compound & symmetry & theory & remark & result \\
\hline
B2 LaIn & - & r2SCAN & - & K_0 52 GPa \\
ScGaO2 & C2/m & r2SCAN & - & formation enthalpy -2.77 eV atom⁻¹ \\
ErFe3N4 & I-42m & r2SCAN & 4f moments left out & maximum on-site magnetic moment 3.22 μ_B; saturation magnetic polarisation J_s 0.16 T; absolute DOS spin polarization at E_F 64 % \\
SrInO2(NO2) & P2_1/c & r2SCAN & - & formation enthalpy -1.66 eV atom⁻¹ \\